First-principles data

[r2SCAN] AlO₁₂P₃W [R-3, no. 148], (10-11) face: surface energy γ = 1.06 J m⁻²